1. amorphous InGaZnO4 with a low mass density of 5.53 g cm⁻³, In atom (with a share of the trapped electrons; neighbours O at 2.16, 2.18, 2.18 and 2.34 Å; nearest metal Zn at 2.57 Å; 2.91 Å from the defect) at interstitial H (charge -1; as a hydroxyl; nearest metals Ga at 2.4 Å, Zn at 2.5 Å, Ga at 2.7 Å, In at 2.9 Å and Zn at 3.0 Å): HSE06 ΔSCF on r2SCAN geometries (remark: not checked against measurements; a learned potential made the glass; metals trap two of the electrons, and in HSE06 such forms are almost never as stable as charge +1; includes a lasting rearrangement of the glass; without the cell's charged background, about 0.2 eV higher per unit of positive charge) core-electron binding energy shift ΔCEBE of In 3d from the In mean in the defect-free film -0.82 eV
2. amorphous indium gallium oxide with an atomic In:Ga ratio of 3:1, In atom (with a share of the trapped electrons; neighbours O at 2.19, 2.20, 2.27, 2.42 and 2.44 Å; nearest metal In at 2.97 Å; 2.66 Å from the defect) at interstitial H (charge -1; as a hydroxyl; nearest metals In at 2.5 Å, In at 2.7 Å, In at 2.7 Å, In at 2.7 Å and In at 2.8 Å): LAK ΔSCF on r2SCAN geometries (remark: not checked against measurements; a learned potential made the glass; it may ionize in a larger cell; metals trap two of the electrons, and in HSE06 such forms are almost never as stable as charge +1; without the cell's charged background, about 0.2 eV higher per unit of positive charge) core-electron binding energy shift ΔCEBE of In 3d from the In mean in the defect-free film -0.61 eV
3. amorphous In-Ga-Zn-O (In:Ga:Zn = 10:1:1), In atom (neighbours O at 2.13, 2.13, 2.18, 2.22, 2.23 and 2.29 Å; nearest metal Ga at 3.10 Å), melt-quench model no. 2, without defects: r2SCAN ΔSCF (remark: not checked against measurements; a learned potential made the glass) core-electron binding energy shift ΔCEBE of In 3d from the In mean in the defect-free film 0.16 eV
4. amorphous In-Ga-Zn oxide (In:Ga:Zn = 1:3:2), In atom (with a share of the trapped electrons; neighbours O at 2.12, 2.15 and 2.23 Å; nearest metal Ga at 2.67 Å; 1.44 Å from the defect) at an O vacancy (charge 0; the missing O was bonded to 2 In, 1 Ga and 1 Zn; nearest metals In at 1.4 Å, Ga at 1.6 Å, In at 2.5 Å, Zn at 2.6 Å and Ga at 3.7 Å): r2SCAN ΔSCF (remark: not checked against measurements; a learned potential made the glass) core-electron binding energy shift ΔCEBE of In 3d from the In mean in the defect-free film -0.04 eV
5. amorphous In-Ga-Zn-O (In:Ga:Zn = 1:3:6), In atom (with a share of the trapped electrons; neighbours O at 2.06, 2.11 and 2.41 Å; nearest metal Zn at 2.57 Å; 2.63 Å from the defect) at interstitial H (charge -1; as a hydroxyl; nearest metals Zn at 2.4 Å, Zn at 2.4 Å, In at 2.6 Å, Zn at 2.7 Å and Zn at 2.7 Å): LAK ΔSCF on r2SCAN geometries (remark: not checked against measurements; a learned potential made the glass; metals trap two of the electrons, and in HSE06 such forms are almost never as stable as charge +1; without the cell's charged background, about 0.2 eV higher per unit of positive charge) core-electron binding energy shift ΔCEBE of In 3d from the In mean in the defect-free film -0.37 eV
6. amorphous In-Ga-Zn-O (In:Ga:Zn = 3:1:2), In atom (neighbours O at 2.09, 2.11, 2.12, 2.15 and 2.20 Å; nearest metal Zn at 3.01 Å; 2.45 Å from the defect) at an O vacancy (charge +2; the missing O was bonded to 2 In and 1 Ga; nearest metals In at 2.2 Å, In at 2.5 Å, Ga at 3.0 Å, Ga at 3.1 Å and In at 3.3 Å): LAK ΔSCF on r2SCAN geometries (remark: not checked against measurements; a learned potential made the glass; includes a lasting rearrangement of the glass; without the cell's charged background, about 0.2 eV higher per unit of positive charge) core-electron binding energy shift ΔCEBE of In 3d from the In mean in the defect-free film 0.48 eV
7. amorphous In-Ga-Zn-O (In:Ga:Zn = 2:1:1), In atom (with a share of the trapped electrons; neighbours O at 2.11, 2.12 and 2.21 Å; nearest metal Zn at 2.66 Å; 4.05 Å from the defect) at interstitial H (charge -1; as a hydroxyl; nearest metals Zn at 2.5 Å, Zn at 2.6 Å, In at 2.6 Å, In at 2.8 Å and Ga at 2.8 Å): LAK ΔSCF on r2SCAN geometries (remark: not checked against measurements; a learned potential made the glass; metals trap two of the electrons, and in HSE06 such forms are almost never as stable as charge +1; includes a lasting rearrangement of the glass; without the cell's charged background, about 0.2 eV higher per unit of positive charge) core-electron binding energy shift ΔCEBE of In 3d from the In mean in the defect-free film -0.16 eV
8. amorphous In-Ga-Zn-O (In:Ga:Zn = 2:1:3), In atom (with a share of the trapped electrons; neighbours O at 2.08, 2.21, 2.26, 2.28 and 2.37 Å; nearest metal Ga at 2.80 Å; 1.86 Å from the defect) at an O vacancy (charge 0; the missing O was bonded to 1 In, 1 Ga and 2 Zn; nearest metals Ga at 1.7 Å, In at 1.9 Å, Zn at 2.0 Å, Zn at 2.6 Å and Ga at 2.8 Å): LAK ΔSCF on r2SCAN geometries (remark: not checked against measurements; a learned potential made the glass; it may ionize in a larger cell) core-electron binding energy shift ΔCEBE of In 3d from the In mean in the defect-free film -0.70 eV
9. In2O3 in the amorphous phase, In atom (neighbours O at 2.11, 2.21, 2.22, 2.23, 2.45 and 2.51 Å; H at 1.92 Å; nearest metal In at 3.33 Å; 1.92 Å from the defect) at an O vacancy holding one H (charge -1; as H on metal; the missing O was bonded to 3 In; nearest metals In at 1.8 Å, In at 1.9 Å, In at 2.2 Å, In at 3.5 Å and In at 3.5 Å): LAK ΔSCF on r2SCAN geometries (remark: not checked against measurements; a learned potential made the glass; it may ionize in a larger cell; metals trap two of the electrons, and in HSE06 such forms are almost never as stable as charge +1; without the cell's charged background, about 0.2 eV higher per unit of positive charge) core-electron binding energy shift ΔCEBE of In 3d from the In mean in the defect-free film -0.02 eV
10. amorphous In-Ga-Zn-O (In:Ga:Zn = 1:1:2), In atom (with a share of the trapped electrons; neighbours O at 2.10, 2.15 and 2.23 Å; nearest metal Zn at 2.78 Å; 1.76 Å from the defect) at an O vacancy (charge 0; the missing O was bonded to 1 In and 2 Zn; nearest metals In at 1.8 Å, Zn at 1.8 Å, Zn at 2.2 Å, Zn at 2.8 Å and In at 3.4 Å): r2SCAN ΔSCF (remark: not checked against measurements; a learned potential made the glass) core-electron binding energy shift ΔCEBE of In 3d from the In mean in the defect-free film -0.44 eV
11. amorphous indium zinc oxide with an atomic In:Zn ratio of 5:1, In atom (with a share of the trapped electrons; neighbours O at 2.12, 2.16 and 2.23 Å; nearest metal In at 2.84 Å; 2.12 Å from the defect) at an O vacancy (charge 0; the missing O was bonded to 4 In; nearest metals In at 2.1 Å, In at 2.2 Å, In at 2.6 Å, In at 2.7 Å and Zn at 3.3 Å): LAK ΔSCF on r2SCAN geometries (remark: not checked against measurements; a learned potential made the glass; the structure isn't a minimum in HSE06) core-electron binding energy shift ΔCEBE of In 3d from the In mean in the defect-free film 0.00 eV
12. amorphous In-Ga-Zn-O (In:Ga:Zn = 2:3:1), In atom (with a share of the trapped electrons; neighbours O at 2.13, 2.20, 2.21 and 2.32 Å; nearest metal Ga at 2.70 Å; 2.87 Å from the defect) at interstitial H (charge -1; as a hydroxyl; nearest metals Zn at 2.5 Å, Ga at 2.6 Å, In at 2.8 Å, In at 2.9 Å and In at 3.0 Å): HSE06 ΔSCF on r2SCAN geometries (remark: not checked against measurements; a learned potential made the glass; metals trap two of the electrons, and in HSE06 such forms are almost never as stable as charge +1; includes a lasting rearrangement of the glass; without the cell's charged background, about 0.2 eV higher per unit of positive charge) core-electron binding energy shift ΔCEBE of In 3d from the In mean in the defect-free film -0.53 eV
13. ZB indium phosphide, sulfur substituting for phosphorus, charge +1, atom: In with 3 P at 2.54 Å and 1 S at 2.65 Å, 2.6 Å from the defect: HSE06 ΔSCF on r2SCAN geometries (remark: such values missed their lab check, which had only other elements; one k-point can split like atoms by about 0.3 eV) In 3d XPS chemical shift relative to the defect-free host 0.60 eV
14. amorphous In-Ga-Zn oxide (In:Ga:Zn = 1:4:1), In atom (with a share of the trapped electrons; neighbours O at 2.08, 2.16, 2.35 and 2.42 Å; nearest metal Ga at 2.67 Å; 1.68 Å from the defect) at an O vacancy (charge 0; the missing O was bonded to 1 In and 1 Ga; nearest metals Ga at 1.6 Å, In at 1.7 Å, Ga at 2.8 Å, Zn at 3.0 Å and Ga at 3.7 Å): LAK ΔSCF on r2SCAN geometries (remark: not checked against measurements; a learned potential made the glass) core-electron binding energy shift ΔCEBE of In 3d from the In mean in the defect-free film -0.26 eV
15. amorphous In-Ga-Zn-O (In:Ga:Zn = 2:2:1), In atom (neighbours O at 2.12, 2.15, 2.19, 2.20, 2.22 and 2.35 Å; nearest metal Zn at 2.92 Å), melt-quench model no. 3, without defects: HSE06 ΔSCF on r2SCAN geometries (remark: not checked against measurements; a learned potential made the glass) core-electron binding energy shift ΔCEBE of In 3d from the In mean in the defect-free film -0.28 eV
16. amorphous In-Ga-Zn-O (In:Ga:Zn = 4:1:1), In atom (with a share of the trapped electrons; neighbours O at 2.04, 2.14, 2.17 and 2.21 Å; nearest metal In at 3.14 Å; 1.96 Å from the defect) at an O vacancy (charge 0; the missing O was bonded to 4 In; nearest metals In at 1.6 Å, In at 2.0 Å, In at 2.2 Å, In at 2.6 Å and Ga at 3.7 Å): r2SCAN ΔSCF (remark: not checked against measurements; a learned potential made the glass; it may ionize in a larger cell) core-electron binding energy shift ΔCEBE of In 3d from the In mean in the defect-free film -0.42 eV